TiMo$_2$N$_4$ (Cm) | r²SCAN | atomic volume 11 Å³ per atom